Calculated properties

We ran rev-vdW-DF2 on CH2 adsorbed on Ru(0001) with a precoverage of 9.8 CO nm⁻² (1.02 nm² cell) (remark: this method missed its lab check on clean surfaces) and found that its formation energy (against CH4(g) and H2(g)) is 0.56 eV and its change in adsorption energy from the clean surface (positive if weaker) is 0.16 eV.
We ran r²SCAN+rVV10//rev-vdW-DF2 on NH2NH adsorbed on the Ir(100) surface (remark: the same calculation in rev-vdW-DF2 missed its lab check) and found that its formation energy (against NH3(g) and H2(g)) is 0.13 eV.
We ran rev-vdW-DF2 on CH2OH adsorbed on Mo(110) with a precoverage of 3.6 PF3 nm⁻² (1.12 nm² cell) (remark: this method missed its lab check on clean surfaces) and found that its formation energy (against CH4(g), H2O(g) and H2(g)) is 0.24 eV and its change in adsorption energy from the clean surface (positive if weaker) is -0.23 eV.
We ran rev-vdW-DF2 on AlH3Cl* on Al/Cu-terminated θ-CuAl2(101) (remark: this method missed its lab check; some starts fell apart, so it may be short-lived) and found that its formation energy (against Al(s), HCl(g) and H2(g)) is -1.57 eV.
We ran RPBE//rev-vdW-DF2 on adsorbed COOH on Rh(211) with preadsorbed Cl at 5.6 atoms/nm² (1.07 nm² cell) (remark: the same calculation in rev-vdW-DF2 missed its lab check on clean surfaces; the layer rearranges into a higher form than its reference, and a lower one may exist) and found that its formation energy (against H2O(g), CH4(g) and H2(g)) is 2.78 eV and its change in adsorption energy from the clean surface (positive if weaker) is 1.09 eV.
When interstitial oxygen near the Si(001)/SiO2 interface (model 2) (0.1 Å into the Si from interface 1, bonded to 2 Si at charge 0, Fermi level at the VBM of Si, against O2 molecules) is calculated with r²SCAN (remark: one site in one model; not checked against measurements), the formation energy (charge 0) is -4.00 eV.
We ran HSE on interstitial hydrogen near the 4H-SiC(11-20)/SiO2 interface (2.2 Å into the amorphous SiO2 from interface 1, bonded to 1 O at charge +1, bonded to 1 O at charge -1, Fermi level at the VBM of 4H-SiC, against H2 molecules) (remark: one site in one model; includes a wider rearrangement of the stack; the defect moves or rebonds away from this site; its depth differs with its charge; not checked against measurements) and found that its formation energy (charge +1) is -4.15 eV.